DFT results

Crystal	Space group	Theory	Result
Sr$_{3}$Ge$_{2}$As$_{4}$	P2$_{1}$/c	r²SCAN+rVV10	elastic constant (C11) 86.2 GPa; elastic constant (C12) 22.8 GPa; elastic constant (C13) 33.9 GPa; elastic constant (C22) 88.0 GPa; elastic constant (C23) 33.9 GPa; elastic constant (C33) 83.5 GPa
Ba$_{2}$MgB$_{2}$O$_{6}$	R-3m	DFT (r2SCAN)	elastic constant (C11) 229 GPa; elastic constant (C12) 111 GPa; elastic constant (C13) 45.9 GPa; elastic constant (C33) 111 GPa; elastic constant (C44) 13.7 GPa; elastic constant (C14) 20.9 GPa
In$_{3}$Zr$_{2}$Hf	Cmmm	DFT (r2SCAN)	elastic constant (C11) 152 GPa; elastic constant (C12) 82.8 GPa; elastic constant (C13) 75.8 GPa; elastic constant (C22) 152 GPa; elastic constant (C23) 75.0 GPa; elastic constant (C33) 153 GPa
La4Ge3S12	R3c	DFT (r2SCAN)	elastic constant (C11) 75.3 GPa; elastic constant (C12) 43.3 GPa; elastic constant (C13) 35.3 GPa; elastic constant (C33) 94.5 GPa; elastic constant (C44) 23.2 GPa; elastic constant (C14) 2.5 GPa
VB$_{2}$F$_{8}$	C2/c	r²SCAN+U	elastic constant (C11) 70.4 GPa; elastic constant (C12) 29.4 GPa; elastic constant (C13) 4.4 GPa; elastic constant (C22) 17.7 GPa; elastic constant (C23) -0.4 GPa; elastic constant (C33) 35.6 GPa
BiGaAu$_{2}$	Pmmn	DFT (r2SCAN)	elastic constant (C11) 96.9 GPa; elastic constant (C12) 68.3 GPa; elastic constant (C13) 78.6 GPa; elastic constant (C22) 154 GPa; elastic constant (C23) 75.7 GPa; elastic constant (C33) 99.6 GPa
Rh$_{4}$Ge$_{3}$Sb	Pm	DFT (r2SCAN)	elastic constant (C46) -2.0 GPa
Au$_{4}$YSi$_{2}$	Cmmm	DFT (r2SCAN)	elastic constant (C11) 171 GPa; elastic constant (C12) 118 GPa; elastic constant (C13) 71.0 GPa; elastic constant (C22) 179 GPa; elastic constant (C23) 120 GPa; elastic constant (C33) 176 GPa
PtTa$_{2}$S$_{7}$	C2/m	r²SCAN+rVV10	elastic constant (C11) 34.3 GPa; elastic constant (C12) 7.9 GPa; elastic constant (C13) 18.7 GPa; elastic constant (C22) 189 GPa; elastic constant (C23) 28.8 GPa; elastic constant (C33) 90.8 GPa
Ga$_{10}$PdSr$_{3}$O$_{20}$	C2/m	DFT (r2SCAN)	elastic constant (C44) 66.1 GPa; elastic constant (C55) 54.5 GPa; elastic constant (C66) 33.5 GPa; elastic constant (C15) 7.9 GPa; elastic constant (C25) 11.3 GPa; elastic constant (C35) -2.4 GPa
C$_{13}$H$_{8}$Cl$_{2}$O	C2/c	r²SCAN+rVV10	elastic constant (C46) 1.4 GPa
ScMnMgS$_{4}$	C2/c	DFT (r2SCAN)	elastic constant (C46) 0.0 GPa